Calculated properties

Calculations on SnSiGe2 (P3m1) (at 3 GPa) with DFT (r2SCAN) yield a density of states within about 0.2 eV of the Fermi level of 0.058 states/eV per atom.